Simulation summary

Within r2SCAN on r2SCAN+rVV10 geometries, a surface Hf atom (bonded to 6 O, and to N of the adsorbate; 3.2 Å below the adsorbate-free surface's top heavy atom) beside intact adsorbed SiMe3(NMe2) on amorphous HfO2 with 6.7 OH per nm² (coverage 0.84 per nm²) (remark: one small patch, and a learned potential made the glass) is found to have a Bader charge on Hf in the ground state of 2.62 e and a Hf Bader charge (core-hole state, incl. hole charge) of 2.75 e.